Calculations on LiVF$_6$ (C2/m) (+1.2% strain applied along the [001] axis) with DFT (PBEsol) yield a static dielectric constant of 8.1.
With vdW-DF-cx, we obtain for Ba2AlTaO6 (Fm-3m) an enthalpy of formation of -3.44 eV per atom.
With DFT (PBEsol), we obtain for scheelite LuNbO4 (I41/a) a static dielectric constant of 23.2. Measurements on LuNbO4 (C2/c) find a static permittivity of 17.4 (ceramic, microwave frequency (GHz)).
Calculations on Sr$_2$Y$_2$AgAuSe$_2$Te$_4$ (Amm2) with r2SCAN+D3(BJ)-ATM yield a cell volume per atom of 28.4 Å³/atom.
With MN15, we obtain for LaSc$_3$N$_4$ (P$\bar{4}$3m) (in the YSc$_3$N$_4$ lattice) a calculated minimum direct band gap of 4.620 eV.
With r2SCAN meta-GGA, we obtain for K$_2$S$_2$O$_5$ (P2$_1$/m) ((001) biaxial strain, ε = -1.5%) a min. optical phonon freq. at Γ (imag. as negative) of 58.27 1/cm.
Calculations on B$_4$As$_3$N (P$\bar{4}$3m) with HSE06 hybrid DFT yield a BN–BAs mixing energy (F$\bar{4}$3m endmembers as reference) of 487.5 meV atom⁻¹.
With WC, we obtain for Y3RhZn2 (P4/mmm) an enthalpy of formation of -0.54 eV per atom.